First-principles data

Calculations on TiMo4N3 (space group No. 11) with linear response in PBEsol yield an electron-phonon coupling λ of 0.86.
Calculations on V4SiC2 (space group No. 63) with linear response in r²SCAN yield an electron-phonon coupling λ of 0.38.
Calculations on Nb2B2C (space group No. 166) with linear response in r²SCAN yield an electron-phonon coupling λ of 0.79.
With linear response in PBEsol, we obtain for La2AgSi3 (space group No. 187) an electron-phonon coupling λ of 0.76.
Calculations on YPd3S4 (space group No. 223) (spin-orbit: if heavy) with linear response in r²SCAN yield an electron-phonon coupling λ of 0.58.
With linear response in r²SCAN, we obtain for KC6 (space group No. 191) (spin-orbit: if heavy) an electron-phonon coupling λ of 0.62.
With linear response in r²SCAN, we obtain for Ti2Mo2N3 (space group No. 139) (spin-orbit: if heavy) an electron-phonon coupling λ of 0.66.
With linear response in r²SCAN, we obtain for BeNbTe (space group No. 63) an electron-phonon coupling λ of 0.77.
With linear response in r²SCAN, we obtain for TiAl9 (space group No. 65) (spin-orbit: if heavy) an electron-phonon coupling λ of 0.34.
With linear response in PBEsol, we obtain for ThRuAsO (space group No. 129) an electron-phonon coupling λ of 0.94.
With linear response in r²SCAN, we obtain for Mo2TcSi (space group P42/mmc) (spin-orbit: if heavy) an electron-phonon coupling λ of 0.59.
With linear response in PBEsol, we obtain for ZrNb2C3 (space group P-3m1) an electron-phonon coupling λ of 0.64.
With linear response in r²SCAN, we obtain for tetragonal pentamolybdenum trisilicide an electron-phonon coupling λ of 0.48.
With linear response in r²SCAN, we obtain for Ba4Al4Ge3Si (space group P-6m2) (spin-orbit: if heavy) an electron-phonon coupling λ of 1.88.
With linear response in PBEsol, we obtain for Pb3Sn (space group No. 194) an electron-phonon coupling λ of 1.31.
With linear response in r²SCAN, we obtain for Al3B8 (space group No. 191) (spin-orbit: if heavy) an electron-phonon coupling λ of 0.48.